Simulation summary

vdW-DF-cx gives ordered Sn$_{0.2}$Ge$_{0.8}$Te$_{0.8}$S$_{0.2}$ (R3m) a ΔE$_{f}$ of -0.17 eV atom⁻¹.
r²SCAN predicts that CrIrO$_{4}$ (I4$_{1}$md) has a ΔE$_{f}$ of -1.57 eV atom⁻¹.
GGA-PBEsol predicts that Sc2MgO (R-3m) has a ΔE$_{f}$ of -1.55 eV atom⁻¹.
r²SCAN gives Sc$_{2}$Ni$_{2}$Pb (Cmmm) a ΔE$_{f}$ of -0.49 eV atom⁻¹.
r²SCAN predicts that LiCuGa$_{2}$Se$_{4}$ (I$\bar{4}$) has a ΔE$_{f}$ of -0.81 eV atom⁻¹.
r²SCAN predicts that NiAs-type RhBi (P6$_{3}$/mmc) has a ΔE$_{f}$ of -0.18 eV atom⁻¹.
HSE06+D3 predicts that SrPb7Ti12O32 (Cm) has a ΔE$_{f}$ of -2.64 eV atom⁻¹.
r²SCAN gives Mg2Ir5GeB2 (P4/mbm) a ΔE$_{f}$ of -0.55 eV atom⁻¹.